| Crystal | Space group | Case | Functional | Remark | Result |
|---|---|---|---|---|---|
| InP | F-43m | Ta migration by the interstitial mechanism, zinc-blende, charge +4, unpaired electrons: 1 | HSE06 | - | E_mig for 3D diffusion 1.91 eV |
| YCu2 | Imma | dilute Ca solute | r²SCAN | it replaces Y; with a chemical potential of -0.45 eV for the replaced atom | solution enthalpy referenced to the pure solute element 0.10 eV |